Simulation summary

AgAlI4 (P-42c, tetragonal); r2SCAN+rVV10; volumetric mass density: 4.55 g/cm^3; energy above the convex hull of competing phases: -29 meV/atom; E_coh: 2.73 eV per atom
Li2Cu2SiTe4 (Pnma); DFT-r2SCAN; magnetic moment per atom: 0.00 μB per atom
Co3Ni5 (P-6m2, hexagonal); DFT-r2SCAN; mean atomic volume: 10.6 Å³ per atom
La3Mg3Ni2Rh (P-62m, hexagonal); DFT-r2SCAN; bulk modulus: 61 GPa
AcFe2Al9 (P6/mmm); DFT-r2SCAN; ΔEf: -0.29 eV per atom
Cs2K2PdTe2Cl2 (Pbam, orthorhombic); r2SCAN+rVV10; ΔEf: -1.54 eV per atom
Pd13Be11Ga2 (010) surface (Cmmm, orthorhombic); RPBE (remark: on (010), nearest to Ga); dissociative chemisorption energy of CH4 with fragments on neighbouring sites at the RPBE level: 1.58 eV
CaNb2O6 (P21/c), interstitial H; the study of a defect (r2SCAN, against HSE06's band edges, with one trapped carrier's self-interaction removed); ΔHf of the defect at EF = E_VBM + Eg/2 in its most favorable growth limit: -0.24 eV